Calculated properties

* cubic PbF2(111) on a rhombohedral RbHoS2(0001) substrate: r²SCAN+rVV10 with HSE06 band edges (remark: 4f levels left out) valence offset (film less substrate) -4.91 eV, conduction offset (film less substrate) -2.64 eV
* cubic NaBr(100) on a trigonal CaMg2Sb2(10-11) substrate, lattice match 2: r²SCAN+rVV10 with HSE06 band edges valence offset (film less substrate) -3.74 eV, conduction offset (film less substrate) 0.420 eV
* cubic CaF2(110) on a tetragonal Ba2TiSi2O8(110) substrate, lattice match 2: r²SCAN+rVV10 with HSE06 band edges valence offset (film less substrate) -1.81 eV, conduction offset (film less substrate) 1.82 eV
* cubic CaSe(100) on a cubic CdS(100) substrate: r²SCAN+rVV10 with HSE06 band edges valence offset (film less substrate) 0.320 eV, conduction offset (film less substrate) 1.06 eV
* cubic LiCl(100) on a cubic BaSe(100) substrate: r²SCAN+rVV10 with HSE06 band edges valence offset (film less substrate) -2.31 eV, conduction offset (film less substrate) 2.92 eV
* cubic SrO(100) on a tetragonal Ca4As2O(001) substrate: r²SCAN+rVV10 with HSE06 band edges valence offset (film less substrate) -2.54 eV, conduction offset (film less substrate) 0.371 eV
* hexagonal CdS(10-10) on a monoclinic HfO2(11-1) substrate: r²SCAN+rVV10 with HSE06 band edges valence offset (film less substrate) 1.89 eV, conduction offset (film less substrate) -1.59 eV
* P63/mmc BN(0001) on F-43m InAs(111)A, fit 2: r²SCAN+rVV10 with HSE06 band edges valence offset (film less substrate) -2.54 eV, conduction offset (film less substrate) 2.69 eV
* rhombohedral KLaO2(10-14) on a rhombohedral RbNdO2(10-14) substrate: r²SCAN+rVV10 with HSE06 band edges (remark: 4f levels left out) valence offset (film less substrate) -0.0315 eV, conduction offset (film less substrate) 0.309 eV
* tetragonal CaWO4(001) on a tetragonal AgTcO4(001) substrate: r²SCAN+rVV10 with HSE06 band edges valence offset (film less substrate) -0.687 eV, conduction offset (film less substrate) 2.38 eV
* cubic GaAs(100) on a trigonal Ba3MgNb2O9(01-11) substrate, lattice match 3: r²SCAN+rVV10 with HSE06 band edges valence offset (film less substrate) 2.99 eV, conduction offset (film less substrate) 0.0411 eV
* cubic CaF2(110) on an orthorhombic CaSnO3(010) substrate, lattice match 2: r²SCAN+rVV10 with HSE06 band edges valence offset (film less substrate) -2.54 eV, conduction offset (film less substrate) 2.74 eV
* trigonal La2O3(0001) on a cubic Si(111) substrate, lattice match 2: r²SCAN+rVV10 with HSE06 band edges valence offset (film less substrate) -2.26 eV, conduction offset (film less substrate) 1.90 eV; vs observed: the interface of Si with La2O3: valence band offset 3 eV (in size, film, XPS), conduction band offset 2.3 eV (in size, film, XPS)
* monoclinic Ga2O3(100) on a tetragonal LuPO4(110) substrate: r²SCAN+rVV10 with HSE06 band edges valence offset (film less substrate) 0.722 eV, conduction offset (film less substrate) -3.40 eV
* tetragonal Ba2ZrS4(001) on an orthorhombic Sr2SnS4(010) substrate: r²SCAN+rVV10 with HSE06 band edges valence offset (film less substrate) 0.580 eV, conduction offset (film less substrate) -1.64 eV
* cubic LiF(100) on a cubic BN(110) substrate: r²SCAN+rVV10 with HSE06 band edges valence offset (film less substrate) -2.74 eV, conduction offset (film less substrate) 3.31 eV
* cubic Li2S(111) on a monoclinic LaVO4(010) substrate: r²SCAN+rVV10 with HSE06 band edges valence offset (film less substrate) 2.85 eV, conduction offset (film less substrate) 2.06 eV
* Pm-3m KMgF3(100) on R-3 La4Ti3O12(10-14): r²SCAN+rVV10 with HSE06 band edges valence offset (film less substrate) -2.74 eV, conduction offset (film less substrate) 2.56 eV
* cubic LiBr(110) on a cubic MgSc2S4(110) substrate, lattice match 2: r²SCAN+rVV10 with HSE06 band edges valence offset (film less substrate) -0.371 eV, conduction offset (film less substrate) 3.15 eV
* I-42m Zr3GeO8(001) on I4/mmm SrO2(001): r²SCAN+rVV10 with HSE06 band edges valence offset (film less substrate) -1.76 eV, conduction offset (film less substrate) -0.750 eV
* Fdd2 PtF4(100) on I4/mmm SnF4(001): r²SCAN+rVV10 with HSE06 band edges valence offset (film less substrate) 2.34 eV, conduction offset (film less substrate) 0.104 eV
* F-43m CuBr(110) on P-4m2 AlInP2(100) [zincblende (110)]: r²SCAN+rVV10 with HSE06 band edges valence offset (film less substrate) -0.230 eV, conduction offset (film less substrate) -0.229 eV
* F-43m CdS(100) on P63/mmc MoTe2(0001): r²SCAN+rVV10 with HSE06 band edges valence offset (film less substrate) -0.692 eV, conduction offset (film less substrate) 0.210 eV; vs observed: the interface of MoTe2 with CdS: valence band offset 0.9 eV (MoTe2's edge is the higher, CdS(0001) film on MoTe2(0001), photoemission)
* P42/mnm MgF2(101) on P63/mmc MoS2(0001): r²SCAN+rVV10 with HSE06 band edges valence offset (film less substrate) -4.59 eV, conduction offset (film less substrate) 3.59 eV